DFT results

Calculations on RuPt2Al3 in P4/mmm with r²SCAN yield a Ru-4d N(E<sub>F</sub>) per eV per Ru atom of 0.23, a Pt-5d N(E<sub>F</sub>) per eV per Pt atom of 0.19 and an Al-3p N(E<sub>F</sub>) per eV per Al atom of 0.15.
With r²SCAN, we obtain for Au3 Sn6 Sr2 in P-62m a ratio of absorption cross-section to particle volume for a small sphere suspended in water at wavelengths of 400 to 700 nm of 13 μm²/μm³ and a ratio of absorption cross-section to particle volume for a small sphere suspended in water at wavelengths of 700 to 1350 nm of 4.5 μm²/μm³.